Compound  System  Method  HSE06 ionization potential [eV]  E_vac − EC (HSE06) [eV]
sulvanite-type Cu₃VTe₄(100) surface  against: TiO2  HSE06, as a correction to r²SCAN+rVV10  4.61  3.51